Calculated properties

formula, space group, system, method, result, experimental value
La3B2 (lanthanum boride), "P4/mbm, #127", -, DFT-r2SCAN, density ρ 6.39 g/cm^3; energy of cohesion 4.89 eV/atom; Fermi-level density of states 1.08 per eV per atom, -
YFe2Al2C (yttrium iron aluminum carbide), "P4/mmm, #123", "(100) surface, NM calculation", DFT-PBEsol, surface energy 1.97 J/m2, -
miguelromeroite (Mn5(HAsO4)2(AsO4)2·4H2O), -, -, r2SCAN+U, E_f -1.54 eV/atom, -
Zr9Ni9Al2Si7 (zirconium nickel aluminum silicide), "P-6m2, #187", -, DFT-r2SCAN, volume 15.1 Å^3/atom, -
Zn3AlCrN4 (zinc aluminum chromium nitride), "P2/m, #10", -, DFT-r2SCAN, E_f -0.49 eV/atom, -
PdSi6 (palladium silicide), "P2_1/m, #11", -, DFT-r2SCAN, density ρ 3.44 g/cm^3; E_hull (compound itself excluded from the hull) 73 meV per atom; energy of cohesion 4.66 eV/atom; Fermi-level density of states 0.12 per eV per atom, -
Fe-Al compound Fe2Al9, "P2_1/c, #14", (111) surface, DFT-r2SCAN, electron work function 4.11 eV, -
Rb2LaF5 (rubidium lanthanum fluoride), "Pnma, #62", (101) surface, DFT-r2SCAN, VBM depth below vacuum 7.17 eV, -
In2MoO3 (indium molybdenum oxide), "P3, #143", -, DFT-r2SCAN, density ρ 6.79 g/cm^3; E_hull (compound itself excluded from the hull) 49 meV per atom; energy of cohesion 4.68 eV/atom; Fermi-level density of states 0.12 per eV per atom, -
Cu2Co3O5 (copper cobalt oxide), "P3m1, #156", -, DFT-r2SCAN, volume 10.1 Å^3/atom, -
rutile hafnium oxide, -, -, DFT-HSE06, "computed smallest direct band-gap energy Eg,dir 5.63 eV", HfO2 (phase not stated): smallest direct gap 5.9 eV
ZrMo3N (zirconium molybdenum nitride), "P4/mmm, #123", -, DFT-r2SCAN, net spin moment 0.00 μ_B/atom, -